{"formula": "C14H22Cd2N6O12", "sg": "P-1", "xc": "r2SCAN+rVV10", "elastic stiffness constant C44 [GPa]": 4.6, "elastic stiffness constant C55 [GPa]": 11.5, "elastic stiffness constant C66 [GPa]": 6.7, "elastic stiffness constant C14 [GPa]": -1.3, "elastic stiffness constant C15 [GPa]": 5.0, "elastic stiffness constant C16 [GPa]": -1.0}
{"formula": "Sr5Rh14B10", "sg": "Fmmm", "xc": "r2SCAN", "elastic stiffness constant C44 [GPa]": 88.7, "elastic stiffness constant C55 [GPa]": 89.9, "elastic stiffness constant C66 [GPa]": 94.0}
{"formula": "Ba3Sr2CaS6", "sg": "C2/m", "xc": "r2SCAN+rVV10", "elastic stiffness constant C46 [GPa]": 11.9}
{"formula": "CrGeOS", "sg": "Amm2", "xc": "r2SCAN+rVV10", "elastic stiffness constant C11 [GPa]": 201, "elastic stiffness constant C12 [GPa]": 17.5, "elastic stiffness constant C13 [GPa]": 8.0, "elastic stiffness constant C22 [GPa]": 120, "elastic stiffness constant C23 [GPa]": 7.5, "elastic stiffness constant C33 [GPa]": 75.9}
{"formula": "Fe5Co", "sg": "C2/m", "xc": "r2SCAN", "elastic stiffness constant C46 [GPa]": 7.9}
{"formula": "Sc10In3Te3", "sg": "P-62m", "xc": "r2SCAN", "elastic stiffness constant C11 [GPa]": 144, "elastic stiffness constant C12 [GPa]": 56.5, "elastic stiffness constant C13 [GPa]": 32.2, "elastic stiffness constant C33 [GPa]": 130, "elastic stiffness constant C44 [GPa]": 46.2}
{"formula": "EuAgBi", "sg": "P63/mmc", "xc": "r2SCAN+rVV10", "elastic stiffness constant C11 [GPa]": 111, "elastic stiffness constant C12 [GPa]": 50.8, "elastic stiffness constant C13 [GPa]": 26.2, "elastic stiffness constant C33 [GPa]": 43.1, "elastic stiffness constant C44 [GPa]": 28.3}
{"formula": "CoPtO4", "sg": "P21/c", "xc": "r2SCAN+U", "elastic stiffness constant C44 [GPa]": 147, "elastic stiffness constant C55 [GPa]": 126, "elastic stiffness constant C66 [GPa]": 169, "elastic stiffness constant C15 [GPa]": 41.3, "elastic stiffness constant C25 [GPa]": -41.6, "elastic stiffness constant C35 [GPa]": 34.8}
{"formula": "NaLaTiO4", "sg": "P4/nmm", "xc": "r2SCAN", "elastic stiffness constant C11 [GPa]": 217, "elastic stiffness constant C12 [GPa]": 68.8, "elastic stiffness constant C13 [GPa]": 96.6, "elastic stiffness constant C33 [GPa]": 154, "elastic stiffness constant C44 [GPa]": 51.7, "elastic stiffness constant C66 [GPa]": 76.0}
{"formula": "Ba2Zn3GaSn4", "sg": "P-4m2", "xc": "r2SCAN", "elastic stiffness constant C11 [GPa]": 65.7, "elastic stiffness constant C12 [GPa]": 48.1, "elastic stiffness constant C13 [GPa]": 33.2, "elastic stiffness constant C33 [GPa]": 84.8, "elastic stiffness constant C44 [GPa]": 38.9, "elastic stiffness constant C66 [GPa]": 29.0}
{"formula": "Se (selenium)", "sg": "Cc", "xc": "r2SCAN+rVV10", "elastic stiffness constant C11 [GPa]": 11.5, "elastic stiffness constant C12 [GPa]": 7.6, "elastic stiffness constant C13 [GPa]": 7.4, "elastic stiffness constant C22 [GPa]": 9.7, "elastic stiffness constant C23 [GPa]": 1.6, "elastic stiffness constant C33 [GPa]": 23.1}
{"formula": "La4Ru2Pd", "sg": "Fdd2", "xc": "r2SCAN", "elastic stiffness constant C11 [GPa]": 68.5, "elastic stiffness constant C12 [GPa]": 43.5, "elastic stiffness constant C13 [GPa]": 32.1, "elastic stiffness constant C22 [GPa]": 65.3, "elastic stiffness constant C23 [GPa]": 33.5, "elastic stiffness constant C33 [GPa]": 91.7}
{"formula": "RhPt3Ge4", "sg": "Pm", "xc": "r2SCAN", "elastic stiffness constant C44 [GPa]": 84.3, "elastic stiffness constant C55 [GPa]": 91.1, "elastic stiffness constant C66 [GPa]": 73.4, "elastic stiffness constant C15 [GPa]": 0.7, "elastic stiffness constant C25 [GPa]": -1.2, "elastic stiffness constant C35 [GPa]": 0.7}
{"formula": "Nb5In2", "sg": "C2/m", "xc": "r2SCAN", "elastic stiffness constant C46 [GPa]": 4.0}
{"formula": "C9H10NO9Tb", "sg": "P-1", "xc": "r2SCAN+rVV10", "elastic stiffness constant C45 [GPa]": -5.6, "elastic stiffness constant C46 [GPa]": 0.2, "elastic stiffness constant C56 [GPa]": -2.1}
{"formula": "Au2GaTe3", "sg": "Cc", "xc": "r2SCAN+rVV10", "elastic stiffness constant C11 [GPa]": 84.6, "elastic stiffness constant C12 [GPa]": 48.2, "elastic stiffness constant C13 [GPa]": 45.7, "elastic stiffness constant C22 [GPa]": 88.5, "elastic stiffness constant C23 [GPa]": 45.4, "elastic stiffness constant C33 [GPa]": 86.1}
{"formula": "LiFeSe4O10", "sg": "Pnc2", "xc": "r2SCAN+U", "elastic stiffness constant C44 [GPa]": 35.5, "elastic stiffness constant C55 [GPa]": 30.0, "elastic stiffness constant C66 [GPa]": 48.3}
{"formula": "C6H16Cu2F4N2O6P2", "sg": "P21/c", "xc": "r2SCAN+rVV10", "elastic stiffness constant C46 [GPa]": -2.4}
{"formula": "Zr4AgAu", "sg": "P4/mmm", "xc": "r2SCAN", "elastic stiffness constant C11 [GPa]": 175, "elastic stiffness constant C12 [GPa]": 70.7, "elastic stiffness constant C13 [GPa]": 103, "elastic stiffness constant C33 [GPa]": 147, "elastic stiffness constant C44 [GPa]": 66.6, "elastic stiffness constant C66 [GPa]": 36.8}
{"formula": "HfRhAu2", "sg": "Pmmn", "xc": "r2SCAN", "elastic stiffness constant C44 [GPa]": 64.9, "elastic stiffness constant C55 [GPa]": 57.4, "elastic stiffness constant C66 [GPa]": 23.5}
{"formula": "B20 RhSn", "xc": "r2SCAN", "elastic stiffness constant C11 [GPa]": 243, "elastic stiffness constant C12 [GPa]": 119, "elastic stiffness constant C44 [GPa]": 63.1}
{"formula": "Mg2CdZn2S5", "sg": "I-4m2", "xc": "r2SCAN", "elastic stiffness constant C11 [GPa]": 108, "elastic stiffness constant C12 [GPa]": 33.8, "elastic stiffness constant C13 [GPa]": 57.0, "elastic stiffness constant C33 [GPa]": 88.3, "elastic stiffness constant C44 [GPa]": 32.9, "elastic stiffness constant C66 [GPa]": 13.9}
{"formula": "LaRh2Sn4", "sg": "Pnma", "xc": "r2SCAN", "elastic stiffness constant C11 [GPa]": 149, "elastic stiffness constant C12 [GPa]": 68.0, "elastic stiffness constant C13 [GPa]": 58.2, "elastic stiffness constant C22 [GPa]": 183, "elastic stiffness constant C23 [GPa]": 93.2, "elastic stiffness constant C33 [GPa]": 143}
{"formula": "Sr2CaMgSe4", "sg": "P2/m", "xc": "r2SCAN+rVV10", "elastic stiffness constant C44 [GPa]": 36.1, "elastic stiffness constant C55 [GPa]": 38.1, "elastic stiffness constant C66 [GPa]": 33.4, "elastic stiffness constant C15 [GPa]": -6.2, "elastic stiffness constant C25 [GPa]": 5.7, "elastic stiffness constant C35 [GPa]": 2.1}